DFT results

ωB97M-V without VV10//ωB97X-D3(BJ) predicts that gaseous SiCpCl3 (name: trichloro(cyclopentadienyl)silane) (remark: not checked against measurements) has a mean static electronic polarizability of 17.6 Å³.

ωB97M-V without VV10//ωB97X-D3(BJ) gives gaseous IrMeCl3 (name: trichloro(methyl)iridium) (remark: not checked against measurements) a mean static electronic polarizability of 15.2 Å³.

ωB97M-V without VV10//ωB97X-D3(BJ) gives gaseous Ta(NEt2) (name: (diethylamido)tantalum) (remark: not checked against measurements) a mean static electronic polarizability of 21.0 Å³.

ωB97M-V without VV10//ωB97X-D3(BJ) gives gaseous Pd(allyl)(OH) (name: (allyl)(hydroxo)palladium) (remark: not checked against measurements) a mean static electronic polarizability of 11.1 Å³.

ωB97M-V without VV10//ωB97X-D3(BJ) predicts that gaseous SiH3(OEt) (name: ethoxysilane) (remark: not checked against measurements) has a mean static electronic polarizability of 8.61 Å³.

ωB97M-V without VV10//ωB97X-D3(BJ) predicts that gaseous Au(C2H4) (name: (ethylene)gold) (remark: not checked against measurements) has a mean static electronic polarizability of 10.4 Å³.

ωB97M-V without VV10//ωB97X-D3(BJ) predicts that gaseous WCp (name: (cyclopentadienyl)tungsten) (remark: not checked against measurements; a ground state's spin is unsure; a structure keeps a stray imaginary mode) has a mean static electronic polarizability of 18.2 Å³.

ωB97M-V without VV10//ωB97X-D3(BJ) predicts that gaseous Zn(EtCp) (name: (ethylcyclopentadienyl)zinc) (remark: not checked against measurements) has a mean static electronic polarizability of 16.3 Å³.